At the HSE06, as a correction to r2SCAN+rVV10 level, the (10-14) surface of CaMn(CO3)2 (space group R-3) shows a HSE06 ionization potential of 6.45 eV and a HSE06 electron affinity of the most stable surface of 1.00 eV.
At the HSE06, as a correction to r2SCAN+rVV10 level, the (010) surface of lithium indium sulfide (space group Pna21) shows a HSE06 ionization potential of 7.09 eV and an electron affinity χ calculated with HSE06 of 3.74 eV.
According to HSE06, as a correction to r2SCAN+rVV10, the (010) surface of MgZn2Te3 (space group Cc) has a HSE06 ionization potential of 5.85 eV and an electron affinity χ calculated with HSE06 of 3.11 eV.
According to HSE06, as a correction to r2SCAN+rVV10, the (011) surface of monoclinic ferric arsenate (space group P21/c) (remark: about 0.6 eV less on a face of like energy) has a HSE06 ionization potential of 9.71 eV and a HSE06 electron affinity of the most stable surface of 5.57 eV.
According to HSE06, as a correction to r2SCAN+rVV10, the (110) surface of Cu2HgGeTeS3 (space group Cm) (remark: from the mean of two faces 0.6 eV apart; a learned potential puts a cut that couldn't be used 0.08 J/m² lower) has a HSE06 ionization potential of 5.19 eV and a HSE06 electron affinity of the most stable surface of 4.17 eV.
According to HSE06, as a correction to r2SCAN+rVV10, the (310) surface of cobalt chromite spinel (remark: from the mean of two faces 0.7 eV apart) has a HSE06 ionization potential of 6.05 eV and an electron affinity χ calculated with HSE06 of 2.21 eV.
According to HSE06, as a correction to r2SCAN, the (10-1) surface of beta-strontium orthosilicate (space group P21/c) has a HSE06 ionization potential of 6.39 eV and an electron affinity χ calculated with HSE06 of 0.08 eV.
According to HSE06, as a correction to r2SCAN+rVV10, the (221) surface of Cu2CdSnSeS3 (space group Cm) has a HSE06 ionization potential of 5.76 eV and an electron affinity χ calculated with HSE06 of 4.60 eV.
At the HSE06, as a correction to r2SCAN+rVV10 level, the (110) surface of LiMg2GaS4 (space group I-42m) shows a HSE06 ionization potential of 7.17 eV and an electron affinity χ calculated with HSE06 of 2.75 eV.
According to HSE06, as a correction to r2SCAN+rVV10, the (100) surface of HgZn2Te3 (space group Imm2) has a HSE06 ionization potential of 5.42 eV and a HSE06 electron affinity of the most stable surface of 3.91 eV.
According to HSE06, as a correction to r2SCAN+rVV10, the (01-12) surface of ScAlCO (space group R-3m) (remark: about 1.2 eV less on a face of like energy) has a HSE06 ionization potential of 3.53 eV and a HSE06 electron affinity of the most stable surface of 2.35 eV.
According to HSE06, as a correction to r2SCAN+rVV10, the (10-14) surface of calcite-type indium orthoborate has a HSE06 ionization potential of 8.45 eV and an electron affinity χ calculated with HSE06 of 3.66 eV.
At the HSE06, as a correction to r2SCAN+rVV10 level, the (001) surface of silver tantalate (space group C2/m) (remark: about 1.4 eV more on a face of like energy) shows a HSE06 ionization potential of 6.48 eV and a HSE06 electron affinity of the most stable surface of 3.24 eV.
At the HSE06, as a correction to r2SCAN+rVV10 level, the (010) surface of monocalcium aluminate (space group P21/m) (remark: about 0.4 eV more on a face of like energy) shows a HSE06 ionization potential of 6.31 eV and an electron affinity χ calculated with HSE06 of -0.66 eV.
At the HSE06, as a correction to r2SCAN+rVV10 level, the (11-20) surface of ZnAlSbTe (space group R3m) shows a HSE06 ionization potential of 5.30 eV and an electron affinity χ calculated with HSE06 of 3.14 eV.
According to HSE06, as a correction to r2SCAN+rVV10, the (110) surface of CdGeAsP (space group I212121) has a HSE06 ionization potential of 5.33 eV and an electron affinity χ calculated with HSE06 of 4.20 eV.